crystal  case  functional  remark  association energy (positive if bound) for Fermi level at the host's own trapped hole's level [eV]
baddeleyite-type hafnium dioxide  C-Ta pair (C_O–Ta_Hf)  hybrid DFT (HSE06)  C_O–Ta_Hf(+7) may not be converged; the host may rearrange around C_O(+6); C_O(+6) may not be converged  -1.99